Computed values

InScZnO4 (R3m) by PW91 → directional harmonic mean hole mass ⟨1/mh*⟩⁻¹ 0.849 mₑ
TiSiC2 (P3m1), (11-20) surface plane, 8.1 Å film by LDA → electron affinity χ 3.67 eV
LaCo3NiZn (P-6m2) by PBEsol → total magnetic moment per atom 0.61 Bohr magnetons per atom
AuCuO (Cmme), substitutional Hg on the Au site, 1 in 8 by LDA (remark: doubtful) → a-axis length 5.657 Å, b lattice parameter 7.335 Å, change in average atomic volume 1.512 %
Al3InAsSb3 (R3m), (11-20) surface plane, 4.3 Å film by HSEsol → calculated bandgap 1.36 eV
ZnSiCS (R3m), (11-20) surface plane, 6.6 Å film by PBEsol → electron affinity χ 3.90 eV
In4PAs3 (Cmm2) by PBE → a-axis length 8.680 Å, b lattice parameter 17.33 Å, lattice parameter c 6.127 Å
Si3C (P3m1), neutral H in an interstitial position, 36-atom cell by r2SCAN → electronic density of states near the Fermi level (within about 0.4 eV) 0.155 states/eV per atom
AlSc4N5 (I4/m), (100) surface, 6.9 Å film by r2SCAN → electron affinity χ 2.30 eV
ZrW2 (Fd-3m), neutral Zr vacancy, 24-atom cell by BLYP → electronic density of states near the Fermi level (within about 0.4 eV) 0.761 states/eV per atom
Co4SiGe3 (Cm), (0 1 0) surface plane, 5.5 Å film by r2SCAN → calculated bandgap 0.00 eV
Sb4S4BrI3 (Pm), neutral S vacancy (site 1 of 4), 24-atom cell by PBE0 → calculated largest spacing between adjacent energy levels near the Fermi level 2.763 eV, calculated occupied-unoccupied gap 2.763 eV
BiSb3Se3Te3 (Cm), two-dimensional crystal, 2 layers by PBEsol+D3(BJ) (remark: doubtful) → valence band maximum below the vacuum level 5.32 eV
2H-WS2 by rev-vdW-DF2 → a-axis length 3.170 Å, lattice parameter c 12.40 Å; vs observed: a = 3.16 Å (2H)
InAl3O6 (Cm) by PBEsol → CBM effective mass 0.34 mₑ
Al3AsP2O12 (C2) by PBEsol → E_f -2.45 eV per atom